formula  symmetry  case  theory  remark  result
dititanium nitride  P4_2/mnm  zirconium on the titanium site  r2SCAN meta-GGA  -  magnetic moment of Zr 0 μB; relaxation volume 6.1 Å³; shortest Zr-N distance 2.16 Å
Ni2Al3  P-3m1  zirconium diffusion via vacancies, on the Ni sublattice, in a pair with one Ni vacancy  r2SCAN meta-GGA  in the lowest pair an atom of Al has filled the Ni vacancy and left its own site empty  magnetic moment of Zr (in the lowest state) 0 μB; relaxation volume (in the lowest state) 12.6 Å³; shortest Zr-Ni distance (in the lowest state) 2.51 Å; shortest Zr-Al distance (in the lowest state) 2.74 Å